Simulation summary

At the PET-MAD-S 1.6 (machine-learned potential) level, the Zr_Pd defect in palladium (substitution level 1/27) shows an energy of substitution of -4.18 eV.
According to r2SCAN meta-GGA, the (100) trilead tetraoxide surface (space group Pbam) (t_film = 13.6 Å) has a conduction band minimum below the vacuum level of 4.68 eV.
At the r2SCAN meta-GGA level, a free-standing 2D crystal of MgPSe₃ shows a conduction band minimum below the vacuum level of 3.78 eV.
According to r2SCAN+rVV10, the Pt_Cu defect (site 3 of 5) in InCu₁₀La (space group Pmmm) (substitution level 1/20) has an average DOS within approximately ±0.4 eV of the Fermi level of 0.393 states/eV per atom.